{"compound": "PtAl4Ge(101) surface", "space_group": "P4/mmm", "system": "6.9 Å slab", "method": "r²SCAN", "calculated energy band gap [eV]": 0.00}
{"compound": "MgCu2Se2", "system": "(11-20) film, thickness ≈ 8 Å, indices referred to the ordered cell", "method": "HSE12", "calculated energy band gap [eV]": 2.07}
{"compound": "PtAu3", "system": "(11-20) film, around 7 Å thick, {110} surface in the parent cubic setting, substitutional Li on the outermost Au sites", "method": "HSE", "calculated energy band gap [eV]": 0.00}
{"compound": "Nb2MnPd", "space_group": "P4/mmm", "method": "HSE", "calculated energy band gap [eV]": 0.00}
{"compound": "SrGe2I5Br", "space_group": "Cm", "method": "HLE16", "calculated energy band gap [eV]": 2.86}
{"compound": "ordered Hf0.25Zr0.25Ti0.5N(110) surface", "space_group": "P4mm", "system": "8.8 Å slab", "method": "r²SCAN", "calculated energy band gap [eV]": 0.00}
{"compound": "MgPdF4", "system": "(010) film, thickness ≈ 13 Å, indexed as {110} in the underlying tetragonal cell, Br substituted for the outermost F", "method": "GGA-PBEsol", "calculated energy band gap [eV]": 0.00}
{"compound": "GeSbTe3", "space_group": "P21/m", "method": "HSE", "calculated energy band gap [eV]": 0.00}
{"compound": "ordered Hg0.5Zn0.5O(11-20) surface", "space_group": "R-3m", "system": "8.0 Å slab", "method": "HSE", "calculated energy band gap [eV]": 2.65}
{"compound": "YScCS", "space_group": "R3m", "system": "(11-20) surface, 3.6 Å film", "method": "WC", "calculated energy band gap [eV]": 1.44}
{"compound": "BaMg6Ag3Au", "space_group": "P-6m2", "method": "vdW-DF3-opt1", "calculated energy band gap [eV]": 0.00}
{"compound": "SrPt2In2", "space_group": "P21/m", "method": "HISS+SOC", "calculated energy band gap [eV]": 0.00}
{"compound": "PrNiON", "space_group": "Pmmm", "method": "vdW-DF2", "calculated energy band gap [eV]": 0.00}
{"compound": "Nb2W8Mo", "space_group": "C2/m", "method": "MGGAC", "calculated energy band gap [eV]": 0.00}
{"compound": "TiTaNbMo6", "space_group": "Fmm2", "method": "HSE", "calculated energy band gap [eV]": 0.00}
{"compound": "Ta3WMn2", "system": "(101) film, around 12 Å thick, {310} surface in the parent cubic setting, substitutional Fe on the outermost Mn sites", "method": "HSE", "calculated energy band gap [eV]": 0.00}
{"compound": "MnNi4Ge(100) surface", "space_group": "C2/m", "system": "15.0 Å slab", "method": "GGA-PBEsol", "calculated energy band gap [eV]": 0.00}
{"compound": "MgZnTe2", "space_group": "Fdd2", "method": "HSE", "calculated energy band gap [eV]": 2.69}
{"compound": "In4GeSb2Se", "space_group": "Fmm2", "method": "Hartree-Fock", "calculated energy band gap [eV]": 5.43}
{"compound": "ordered AgCl0.5Br0.5(100) surface", "space_group": "Fmm2", "system": "11.2 Å slab", "method": "HSE", "calculated energy band gap [eV]": 3.02}
{"compound": "Hf2CN", "space_group": "P4/nmm", "method": "HSE03+SOC", "calculated energy band gap [eV]": 0.00}
{"compound": "Hf2Ti2Ni4SiGe3", "space_group": "Cm", "method": "r²SCAN", "calculated energy band gap [eV]": 0.72}
{"compound": "ordered Sn0.5Ge0.5Te", "space_group": "Pmc21", "system": "sheet, 3 layers thick", "method": "DFT-LDA", "calculated energy band gap [eV]": 0.38}
{"compound": "RbNaMgO2", "system": "(001) film, thickness ≈ 9 Å, indices referred to the ordered cell", "method": "HSEsol+SOC", "calculated energy band gap [eV]": 2.92}